{"formula": "Na8Rb3Cs", "sg": "P3m1", "xc": "DFT (r2SCAN)", "DOS(EF) [per eV per atom]": 0.56}
{"formula": "Al4PtCaGe2", "sg": "R-3m", "xc": "DFT (r2SCAN)", "C_abs/V of a small sphere in water (400–700 nm) [μm²/μm³]": 11, "C_abs/V of a small sphere in water (700–1350 nm) [μm²/μm³]": 7.9}
{"formula": "Zn9IrRh2", "sg": "P-1", "xc": "DFT (r2SCAN)", "unscreened free-carrier plasma energy ħω_p [eV]": 4.34, "lowest principal unscreened plasma frequency [eV]": 3.93, "lowest plasmon frequency [eV]": 15.06, "LSPR quality factor −ε′/ε″ (λ = 633 nm)": 0.13, "total solar absorptance of an opaque surface [%]": 40, "visible light transmittance of a 10 nm film [%]": 26}
{"formula": "CaCoSn2", "sg": "Cmcm", "xc": "DFT (r2SCAN)", "shear modulus μ [GPa]": 42.2, "E [GPa]": 102, "negative ratio of transverse to axial strain": 0.21, "density ρ [g/cc]": 6.57, "bulk modulus B [GPa]": 56.6, "universal elastic anisotropy index": 0.63}